Computed values

HSE gives strontium tin antimonide (Sr₂SnSb₂) [Immm] (on the lattice of Sr2SnBi2) a computed band-gap energy of 0.00 eV.
PET-OMat-S+D3(BJ) (machine-learned potential) gives magnesium cadmium mercury selenide (MgCd₂Hg₂Se₅) [R3m] a V/N of 28.4 Å^3/atom.